DFT results

When a nitrogen–boron divacancy in BN in F-43m (charge +1, spin 1/2, about Cs symmetry, nucleus: B with 4 N at 1.47 to 1.60 Å, 3.06 Å from the atom with the most spin, mean of 2 alike) is calculated with r2SCAN on HSE06 geometries, the CQ(¹¹B) is -1.37 MHz and the Voronoi atomic spin population ρ is -0.003 electrons.

When B on Si's site next to interstitial Cu in alpha-quartz SiO2 in P3221 (charge -1, spin 1/2, about C2 symmetry, nucleus: B with 4 O at 1.43 to 1.51 Å, part of the defect, 2.65 Å from the atom with the most spin) is calculated with HSE06 (remark: this charge is never the stable one), the CQ(¹¹B) is -0.89 MHz, the quadrupole asymmetry parameter is 0.60 and the Voronoi atomic spin population ρ is 0.000 electrons.

We ran HSE06 on a pair made of a native C interstitial and a substitutional B impurity at the Si site in 4H-CSi in P6₃mc (4H polytype, charge 0, spin 1/2, on the hexagonal site of Si, about Cs symmetry, nucleus: B with 3 C at 1.46 to 1.58 Å, part of the defect, 1.46 Å from the atom with the most spin) and found that its CQ(¹¹B) is 5.33 MHz, its quadrupole asymmetry parameter is 0.23, its Voronoi atomic spin population ρ is -0.005 electrons, its atomic s spin population ρs (PAW sphere) is -0.005 electrons and its local p-channel spin population (PAW-sphere projection) is -0.012 electrons.